Calculated properties

Compound	Space group	System	Functional	Remark	Result
MnFe2Ni	P-6m2	(11-20) surface, 7.3 Å film	r2SCAN meta-GGA	doubtful	work function 4.0 eV
Ni	Fm-3m, #225	substitutional beryllium, on 1 of 27 sublattice sites	r2SCAN meta-GGA	-	density of states within about 0.4 eV of the Fermi energy 1.096 states/eV per atom; spin polarization P close to the Fermi level -72.68 %; net μ_spin per cell 18.46 Bohr magnetons; maximum local spin moment 0.807 Bohr magnetons
Hf1 Rh6 Sb1	P4/mmm, #123	neutral carbon at an interstitial site, pure-element reservoirs, 32-atom supercell	optB86b-vdW	doubtful: it includes the strain energy of another functional's geometry	E_f 0.0 eV
Fe1 La2 Li1 O6	R-3, #148	rhodium substituting for iron, on 1 of 4 sublattice sites	r2SCANh	not the ground state	calculated occupied-unoccupied gap 1.111 eV; net μ_spin per cell 11 Bohr magnetons; maximum local spin moment 2.615 Bohr magnetons
Au1 K1 Se1(100) slab	Cmcm, #63	9.7 Å thick	HSE06 hybrid DFT	-	calculated band-gap energy 2.6 eV
YNi2In	P63/mmc	-	r2SCAN meta-GGA	-	density of states within about 0.2 eV of the Fermi energy 0.674 states/eV per atom
O6 Pb1 Sc2 Zr1	Pmn21, #31	neutral zirconium vacancy, pure-element reservoirs, 40-atom supercell	r2SCAN+SOC	-	E_f 11.1 eV
Ni4 Zn1	-	film with its surfaces parallel to the (110) planes, t_film ≈ 12 Å, surface ∥ parent {210}_cubic	DFT (PBEsol)	-	work function 4.6 eV